When CsRb3Sr2Ca2As4 (Fmm2) is calculated with hybrid DFT (HSE06) (remark: doubtful: it includes the strain energy of another functional's geometry), the ΔE$_{mix}$ vs. P$\bar{4}$m2 Rb$_{2}$SrCaAs$_{2}$ and P$\bar{4}$m2 Cs$_{2}$SrCaAs$_{2}$ is 1.452 meV/atom.